DFT results

half-Heusler ZrNiGe (F-43m, No. 216)
functional: DFT-HSE06
lowest zone-center optical phonon frequency (negative if imaginary): 219.9 cm^-1

ScInAl2O6 (P-3m1), at 8 GPa
functional: DFT-r2SCAN
lowest zone-center optical phonon frequency (negative if imaginary): 118.1 cm^-1

N2SeS2O2 (C2/c, No. 15)
functional: DFT (LDA)
lowest zone-center optical phonon frequency (negative if imaginary): 45.52 cm^-1

La4Ga3Si5 (Cm, No. 8)
functional: DFT-r2SCAN
lowest zone-center optical phonon frequency (negative if imaginary): 73.81 cm^-1

Ag3NbS2TeSe (Cm), +2% biaxial strain in the (001) plane
functional: DFT-PBEsol
lowest zone-center optical phonon frequency (negative if imaginary): 45.81 cm^-1
average high-frequency dielectric constant: 6.079
isotropically averaged refractive index n(λ → ∞): 2.466

TlHfS2Cl (P21/m, No. 11), +3% [010] uniaxial strain, lateral dimensions fixed
functional: DFT-PBEsol
lowest zone-center optical phonon frequency (negative if imaginary): 25.59 cm^-1

ZrSn2S3Se3 (P3m1), -1% biaxial strain in the (0001) plane
functional: PET-OMat-S+D3(BJ) (machine-learned potential)
lowest zone-center optical phonon frequency (negative if imaginary): 20.31 cm^-1

Ta2AgAl5 (P4/mmm, No. 123)
functional: SevenNet-0 (machine-learned potential)
lowest zone-center optical phonon frequency (negative if imaginary): 45.07 cm^-1

GaBiCl6 (P312, No. 149)
functional: vdW-DF
lowest zone-center optical phonon frequency (negative if imaginary): 32.29 cm^-1

Ca2FeO3 (Immm)
functional: DFT-r2SCAN
remark: doubtful
lowest zone-center optical phonon frequency (negative if imaginary): 130.7 cm^-1

Ti2PdFeZn2In2 (P-4m2, No. 115)
functional: PET-OMat-S (machine-learned potential)
lowest zone-center optical phonon frequency (negative if imaginary): 33.12 cm^-1

Pb2ZnSn3Se6 (C2/m, No. 12)
functional: DFT-r2SCAN
lowest zone-center optical phonon frequency (negative if imaginary): -88.45 cm^-1

CaPdCuZn (R3m, No. 160)
functional: PET-MAD-S 1.6 (machine-learned potential)
lowest zone-center optical phonon frequency (negative if imaginary): 89.42 cm^-1

Sn4SSe2Te (P2/m, No. 10)
functional: DFT (LDA)
lowest zone-center optical phonon frequency (negative if imaginary): -62.99 cm^-1

Cd4SnGeO8 (C2/m), +1.5% biaxial strain in the (010) plane
functional: DFT-PBEsol
lowest zone-center optical phonon frequency (negative if imaginary): 54.68 cm^-1

TiZn5 (Cmmm), on the lattice of HfZn5
functional: DFT-r2SCAN
lowest zone-center optical phonon frequency (negative if imaginary): 97.09 cm^-1

GeSi6C (P3m1, No. 156), fixed SnSi6C cell
functional: DFT-HSE06
lowest zone-center optical phonon frequency (negative if imaginary): 79.25 cm^-1

ScMo2B6 (P6/mmm, No. 191)
functional: PET-OMat-S (machine-learned potential)
lowest zone-center optical phonon frequency (negative if imaginary): 175.6 cm^-1

MoNi2Cu (P4/mmm, No. 123)
functional: PET-OMat-S (machine-learned potential)
lowest zone-center optical phonon frequency (negative if imaginary): 141.9 cm^-1

Li2CdBr4 (P-42m, No. 111)
functional: DFT-PBEsol
lowest zone-center optical phonon frequency (negative if imaginary): 44.51 cm^-1
average high-frequency dielectric constant: 3.249
isotropically averaged refractive index n(λ → ∞): 1.802
signed birefringence (nε − nω): 0.007

K2MnCl4Br2 (I4/mmm, No. 139), +2.4% equibiaxial strain in (001), other strain components zero
functional: DFT-HSE06
lowest zone-center optical phonon frequency (negative if imaginary): -32.52 cm^-1

Ag2HgGeTe4 (I-4), -1.5% biaxial strain in the (001) plane
functional: SG4
lowest zone-center optical phonon frequency (negative if imaginary): 19.16 cm^-1

W2Se3Te (P3m1, No. 156), (0001) biaxial strain, ε = +1.5%
functional: optB88-vdW
lowest zone-center optical phonon frequency (negative if imaginary): 17.75 cm^-1

NbRh2Cu (Fm-3m, No. 225)
functional: SevenNet-l3i5 (machine-learned potential)
lowest zone-center optical phonon frequency (negative if imaginary): 116.0 cm^-1

Sn2Si3Ge5 (R3m)
functional: DFT-r2SCAN
lowest zone-center optical phonon frequency (negative if imaginary): 40.41 cm^-1
lattice thermal conductivity (κxx + κyy + κzz)/3 at room temperature: 28.84 W/m-K
κ_lat ⊥ c at room temperature: 34.20 W/m-K
κph ∥ c at room temperature: 18.14 W/m-K
isotropic average of the lattice thermal conductivity tensor at room temperature in the absence of isotopic disorder: 33.61 W/m-K

W3Mn (Cmmm, No. 65)
functional: DFT-r2SCAN
lowest zone-center optical phonon frequency (negative if imaginary): 86.31 cm^-1

TaP (I41md, No. 109)
functional: DFT-HSE06
lowest zone-center optical phonon frequency (negative if imaginary): 145.8 cm^-1

LaPd4Pt (Cmmm, No. 65)
functional: DFT-PBEsol
lowest zone-center optical phonon frequency (negative if imaginary): 35.69 cm^-1

MgHfIrIn (F-43m, No. 216)
functional: DFT-HSE06
lowest zone-center optical phonon frequency (negative if imaginary): 126.8 cm^-1

Zr2Ir (I4/mmm, No. 139)
functional: PET-MAD-S 1.6 (machine-learned potential)
lowest zone-center optical phonon frequency (negative if imaginary): 121.3 cm^-1

Ag5Sn (P-62m), +1% biaxial strain in the (0001) plane
functional: DFT-HSE06
lowest zone-center optical phonon frequency (negative if imaginary): 64.93 cm^-1

La3In2Ga (P-3m1, No. 164)
functional: DFT-HSE06
lowest zone-center optical phonon frequency (negative if imaginary): 62.22 cm^-1